Calculated properties

dissociation of adsorbed Al(CH₂CHCH₂)Cl₂ into adsorbed Al(CH₂CHCH₂)Cl and Cl on the Al/Rh-terminated RhAl(110) surface | harmonic transition-state theory on optB88-vdW//rev-vdW-DF2 (remark: the same calculation in rev-vdW-DF2 missed its lab check on barriers) | log10 of the forward rate constant in s⁻¹ (200 °C): 11.7 | log10 of the forward rate constant in s⁻¹ (300 °C): 11.9 | log10 of the forward rate constant in s⁻¹ (400 °C): 12.1 | log10 of the backward rate constant in s⁻¹ (300 °C, per site at unit coverages): 10.7 | log10 of the reaction probability per collision from the gas (300 °C): 0.0
HfCp2Me2 adsorbed on bare Co(0001), coverage 1.19 per nm², intact | rev-vdW-DF2 | shortest bond from adsorbate C to surface Co: 2.20 Å
the aqueous equilibrium [Ru(C2H3O2)(H2O)5]²⁺ + C2H3O2⁻ ⇌ [Ru(C2H3O2)2(H2O)4]⁺ + H2O, ligand, in any protonation state: acetate | r2SCAN-D4/SMD//B3LYP-D4 with no outer waters (remark: the same calculation in ωB97M-V/SMD missed its lab check; the method's mean absolute error on like measurements is 8.8 log units) | log10 of the binding constant at 25 °C: 14.0
Cl + Al(CH₃)₃ → HCl + Al(CH₂)(CH₃)₂ (abstraction, gas phase) | ωB97X-D3(BJ) | reaction entropy at 298 K and 1 bar: 30.2 J/(mol K) | zero-point contribution to the reaction enthalpy: -14.5 kJ/mol
C54-TiSi₂(111), Si-terminated: cyclo[CCHCHCHCHCH]* → cyclo[CCCHCHCHCH]* + H* | RPBE//rev-vdW-DF2 | activation barrier from the adsorbed reactant: 1.28 eV
beta-Si₃N₄ [P6₃/m], Sn atom occupying a Si lattice site | DD-RSH-CAM (remark: this charge state isn't settled) | distance from the Sn atom to its nearest neighbour, N (charge +1): 1.94 Å | displacement of the Sn atom from the lattice site (charge +1): 0.11 Å | distance from the Sn atom to its nearest neighbour, N (charge 0): 1.96 Å | displacement of the Sn atom from the lattice site (charge 0): 0.08 Å | distance from the Sn atom to its nearest neighbour, N (charge -2): 2.10 Å | displacement of the Sn atom from the lattice site (charge -2): 1.77 Å
Cu [Fm3̄m], Cu-site Sb at the (111) ISF | PBEsol on r2SCAN geometries (remark: not checked against measurements) | segregation energy (on the site nearest the fault plane, negative if bound): -0.144 eV
a single Rh adatom on two layers of pseudomorphic Ir on Rh(111) | r2SCAN+rVV10 (remark: not checked against measurements; the program warned about an electronic state; the slab's magnetism may be an artefact; the added element's arrangement is assumed) | hopping diffusion barrier in the easiest direction: 0.208 eV
(100) germanium with a 2×1 dimer reconstruction and every dimer atom singly H-terminated, etch step (*Ge)2(*GeH)GeH + HF(g) + NH3(g) → (*Ge)2(*GeH)GeF + H2(g) + NH3(g) (HF replacing H, with NH3 as the proton's relay), 1.28 nm² cell | rev-vdW-DF2//r2SCAN+rVV10 (remark: r2SCAN+rVV10 missed its lab check on barriers) | activation barrier (from the adsorbed state): 1.13 eV | transition-state energy (relative to the separated reactants): 0.18 eV | reverse barrier (from the adsorbed products): 1.03 eV
amorphous multicomponent oxide with In, Ga and Zn cations in a mole ratio of 4:2:3, O atom (bonded to 3 In and 1 Ga; 3.06 Å from the defect) at an O vacancy (charge 0; the missing O was bonded to 2 In and 1 Ga; nearest metals Ga at 1.6 Å, In at 1.8 Å, In at 1.9 Å, In at 3.1 Å and Ga at 3.3 Å) | r2SCAN meta-GGA (remark: such values missed their lab check; a learned potential made the glass) | quadrupole coupling C_Q of ¹⁷O: -2.99 MHz | field-gradient asymmetry η: 0.29
VIr₃ [Pm3̄m], r2SCAN structure | LAK + Boltzmann transport with a constant mean free path (remark: not checked against measurements) | transverse orbital magnetoresistance Δρ/ρ (averaged over three axes, with field times mean free path at 100 T nm): 0.57 % | transverse orbital magnetoresistance Δρ/ρ (averaged over three axes, with field times mean free path at 1000 T nm): 26 % | longitudinal orbital magnetoresistance Δρ/ρ (averaged over three axes, with field times mean free path at 100 T nm): 0.089 % | longitudinal orbital magnetoresistance Δρ/ρ (averaged over three axes, with field times mean free path at 1000 T nm): 2.4 %
GaN (wurtzite), Zn content 8.33% and Ti content 8.33% of cation sites, (0001) film at -2% biaxial strain, one quasi-random Ga40Zn4Ti4N48 cell | r2SCAN+rVV10 | mean Born effective charge of N (perpendicular to c): -2.66 e | mean Born effective charge of N (along c): -2.85 e
α-quartz SiO₂ [P3₂21], Be atom occupying a Si lattice site, net spin 1 μB at charge +1 and 0 μB at charge 0 | HSE06 hybrid DFT (remark: the same atoms are lower as another defect; the spin is unsure) | mass-weighted displacement ΔQ between the charge states (+1/0): 2.88 amu^½ Å | largest displacement of an atom between the charge states (+1/0): 0.29 Å
MoF₅(ads) → MoF₄(ads) + F(ads) on hexagonal MoSi₂(101̄1) (Si termination) | RPBE//rev-vdW-DF2 (remark: this method puts whole depositions too far uphill; the surface itself rearranges) | reaction energy (each species adsorbed separately): -0.58 eV
an O vacancy near the interface of HfO2/SiO2 on Si(110), 1.9 Å into the amorphous SiO2 from interface 1, the upper (110) face of Si against SiO2, total charge 0, reaction: Si-Si + H2 → Si-H + H-Si | r2SCAN + harmonic transition-state theory (remark: one path at one site in one model; only H's modes are counted; no tunnelling; not checked against measurements) | kinetic isotope effect on the forward rate, hydrogen over deuterium (at 125 °C): 2.9 | kinetic isotope effect on the forward rate, hydrogen over deuterium (at 400 °C): 2.3 | kinetic isotope effect on the reverse rate, hydrogen over deuterium (at 125 °C): 3.5 | kinetic isotope effect on the reverse rate, hydrogen over deuterium (at 400 °C): 2.2
adsorbed TaCl₅ on the O-terminated TiN(111) surface, where O fully occupies the next N layer and every third O carries one H, coverage 1.08 per nm², intact | rev-vdW-DF2 (remark: not checked against measurements; an idealized termination; a bond of the surface opens) | adsorption energy (negative if bound): -0.72 eV
bare cubic TaN(100), distorted, reaction BuPO3H2 → O2P(OH)Bu* + H* (by O-H scission, on the surface's metal atoms; BuPO3H2 = butylphosphonic acid), 1.54 nm² cell, gas at 10 Pa | transition-state theory on r2SCAN+rVV10 (remark: this method missed its lab check on sticking probabilities; a structure isn't fully relaxed; its electronic state is in doubt; the adsorbed molecule has all but reacted; the ideal slab's distortion is peculiar to this cell; with estimated vibrations) | log10 of the net rate per site in s⁻¹, ignoring competing reactions (150 °C): 3.4 | log10 of the net rate per site in s⁻¹, ignoring competing reactions (250 °C): 4.3 | log10 of the net rate per site in s⁻¹, ignoring competing reactions (350 °C): 4.3 | log10 of the net rate per site in s⁻¹, ignoring competing reactions (450 °C): 4.2
CH₂C(O)CC(CH)O adsorbate on Mo(110) | optB88-vdW//rev-vdW-DF2 (remark: the same calculation in rev-vdW-DF2 missed its lab check) | formation energy (against CH4(g), H2O(g) and H2(g)): 4.16 eV
single Bi adatom on a freestanding 1T-PtSe₂ monolayer | rev-vdW-DF2 (remark: such values missed their lab check) | transition level above valence band (+1/0): 0.27 eV | transition level below conduction band (+1/0): 1.04 eV | transition level relative to the vacuum level (+1/0): -5.59 eV | transition level above valence band (0/-1): 0.88 eV | transition level below conduction band (0/-1): 0.42 eV | transition level relative to the vacuum level (0/-1): -4.98 eV
gas-phase dissociative ionization e⁻ + SiMeF → SiMe + F⁺ + 2 e⁻ | r2SCAN-D4//ωB97X-D3(BJ) (remark: not checked against measurements) | thermochemical threshold energy at 0 K: 23.73 eV
Al [Fm-3m], open step along [11-2] on the (111) surface, unreconstructed, one layer high | DFT (PBEsol) (remark: not checked against measurements; not resolved from the numerical error) | step-step repulsion coefficient A (in an energy per length of A/w² for terraces of width w): 36 meV Å
single Al adatom on a free-standing pristine 1T-TiS₂ monolayer, where it lands | r2SCAN+rVV10 (remark: the spin state depends on the k-mesh) | Hirshfeld moment of Al: 0.55 μB | net spin moment: 0.01 μB
gas-phase dissociative electron attachment e⁻ + SiI(OMe) → SiI + OCH3⁻ | B2GP-PLYP-D3(BJ)//ωB97X-D3(BJ) (remark: not checked against measurements) | thermochemical threshold energy at 0 K: 3.16 eV
GaN (wurtzite), Zn content 8.33% and Nb content 4.17% of cation sites, stress-free, one quasi-random Ga42Zn4Nb2N48 cell, single domain | DFT-LDA (remark: the same calculation in r2SCAN+rVV10 missed its lab check) | piezoelectric constant d33: 3.4 pm/V | piezoelectric constant d31: -1.7 pm/V | piezoelectric constant d15: -3.4 pm/V | piezoelectric constant d33,f of a clamped film (along c): 2.45 pm/V